Computed values

Q: What does HSE06 give for AgBaCuGeSn (Imm2)?
A: The ΔEf is -0.34 eV/atom.

Task: estimate the SevenNet-l3i5 (machine-learned potential) result for GeSb4SnZn2 (I-4).
Answer: ΔEf -0.03 eV/atom

Q: What does PET-OMat-S (machine-learned potential) give for CaCu3Si (I4mm)?
A: The ΔEf is -0.22 eV/atom.

Q: What does PBEsol give for Ag2SiTe4Zn (I-42m)?
A: The ΔEf is -0.10 eV/atom.

Q: What does PBEsol give for AlSb (aluminum antimonide) (Pa-3)?
A: The ΔEf is -0.03 eV/atom.
Measurements on AlSb (cubic, F-43m) find a formation enthalpy of -50.2 kJ/mol, or -0.26 eV/atom (298 K).

Q: What does r2SCAN give for Cd2PoS (I-42d)?
A: The ΔEf is -0.56 eV/atom.

Q: What does LDA give for Mg5S4Te (R3m)?
A: The ΔEf is -1.36 eV/atom.

Q: What does PBEsol give for Au4GaHf4In3 (P-43m)?
A: The ΔEf is -0.45 eV/atom.

Task: estimate the rev-vdW-DF2 result for Hf2PtV (P4/mmm).
Answer: ΔEf -0.55 eV/atom

Task: estimate the MS-PBEl result for F6FeSn (R-3) (remark: doubtful: it includes the strain energy of another functional's geometry).
Answer: ΔEf -2.19 eV/atom

Q: What does PBEsol give for GaIn3S2SeTe (Pm) (remark: doubtful: it relaxed to a cell whose proportions differ from the given one's by over 8%)?
A: The ΔEf is -0.43 eV/atom.

Task: estimate the LDA result for HfS3SeV (P3m1).
Answer: ΔEf -1.34 eV/atom